Calculated properties

Compound; Symmetry; Method; Volume [Å3/atom]
Hf2Ni2Bi; P4/mbm; r²SCAN; 17.5
CaSnSeS; Pmm2; r2SCAN+rVV10; 25.3
LaNi2Al9; I41/amd; r²SCAN; 16.1
Y4Sb3P; Cmmm; r2SCAN+rVV10; 27.8
Rb3KVCl6; R-3c; r2SCAN+U+rVV10; 29.2
CaPd4Si3; P4/mmm; r²SCAN; 16.5
BaCd2(AsO4)2; R-3; r²SCAN; 14.1
TiAgAu4; Pmmm; r²SCAN; 17.3
SrPdCu4; P-6m2; r²SCAN; 16.2
C32H26F10N2O4; P-1; r2SCAN+rVV10; 9.6
BiCu3O4; Pm-3n; r2SCAN+U; 11.6
YSc2Au2; P4/mbm; r²SCAN; 22.2